Computed values

| compound | space group | theory | result |
|---|---|---|---|
| Co2Sn13 | P-1 | DFT (r2SCAN) | ρλ along the worst axis 57.9 ×10⁻¹⁶ Ω m² |
| hexagonal Bi2AlZr3Hf3 | P-62m, #189 | DFT (r2SCAN) | ρλ along the worst axis 205 ×10⁻¹⁶ Ω m² |
| orthorhombic Rh3W | Pmmn, #59 | DFT (r2SCAN) | ρλ along the worst axis 12.4 ×10⁻¹⁶ Ω m² |
| tetragonal AlZrMg2 | P4/mmm, #123 | DFT (r2SCAN) | ρλ along the worst axis 23.1 ×10⁻¹⁶ Ω m² |
| Sc3N2 | P-3m1 | DFT (r2SCAN) | ρλ along the worst axis 83.6 ×10⁻¹⁶ Ω m² |
| monoclinic Rh7La3P4 | C2/m, #12 | DFT (r2SCAN) | ρλ along the worst axis 26.4 ×10⁻¹⁶ Ω m² |
| Ba2RhRuO6 | C2/m | DFT (r2SCAN) | ρλ along the worst axis 212 ×10⁻¹⁶ Ω m²; spin polarization P of the electric current 97 % |
| monoclinic ordered SrIn1.5Al0.5 | Cm, #8 | DFT (r2SCAN) | ρλ along the worst axis 60.9 ×10⁻¹⁶ Ω m² |
| Ca2Pd12P7 | P-3 | DFT (r2SCAN) | ρλ along the worst axis 25.7 ×10⁻¹⁶ Ω m² |
| trigonal In2PdRh3Y2 | P3m1, #156 | DFT (r2SCAN) | ρλ along the worst axis 20.8 ×10⁻¹⁶ Ω m² |
| tetragonal In3Pd4Zr | P4/mmm, #123 | DFT (r2SCAN) | ρλ along the worst axis 13.8 ×10⁻¹⁶ Ω m² |
| tetragonal Bi4GaSr4 | P42/nmc, #137 | r2SCAN+rVV10 | ρλ along the worst axis 52.7 ×10⁻¹⁶ Ω m² |